First-principles data

NaInS2 (Pna21) was studied in DFT (r2SCAN), where its bulk modulus equals 34 GPa.
rock-salt barium oxide (Fm-3m, cubic) was studied in G0W0 with the Bethe-Salpeter equation (from r2SCAN), where its computed optical gap by G0W0 and the Bethe-Salpeter equation equals 3.51 eV, its energy of the lowest direct exciton by G0W0 and the Bethe-Salpeter equation equals 3.51 eV and its computed binding energy of the exciton that the optical gap counts equals 0.34 eV. Experimentally, it has a band gap of 4.2 eV (single crystal).
Within r2SCAN+rVV10, ScNiSn (P-62m) is found to have a shear modulus of 67 GPa and a Young's modulus of 169 GPa.
Within DFT (r2SCAN), a zinc interstitial in strontium gold germanide Sr2AuGe2 (C2/m, monoclinic) is found to have a change of the cell's net moment with one Zn atom added of 0.00 μB.
intermetallic Mn5Rh6Ga (Cmmm, orthorhombic) was studied in DFT (r2SCAN), where its volume equals 13.9 Å³ per atom.
Within r2SCAN+rVV10, the (1-11) surface of BiAu3N20O56 (P-1, triclinic) is found to have a surface energy of 0.25 J/m².
zinc-blende calcium selenide was studied in r2SCAN+rVV10, where its volume equals 34.8 Å³ per atom.
The (10-1) surface of hafnium tantalum carbide Hf2TaC2 (C2/c, monoclinic) was studied in DFT (r2SCAN), where its adsorption energy of F by r2SCAN equals -2.577 eV.
Within hybrid DFT (HSE06), the lead actinium iodide PbAc2I2 (P-3m1, trigonal) is found to have a computed band gap of 0.67 eV.
the calcium platinum germanide Ca2Pt6Ge (C2/m, monoclinic) was studied in DFT (r2SCAN), where its net moment equals 0.00 μB per atom.
the yttrium uranium oxide Y3U2O10 (C2/m, monoclinic) was studied in r2SCAN+rVV10, where its bulk modulus equals 200 GPa.
The (121) surface of sodium zinc tin selenide Na2ZnSnSe4 (I-4, tetragonal) was studied in DFT (r2SCAN), where its surface energy equals 0.39 J/m².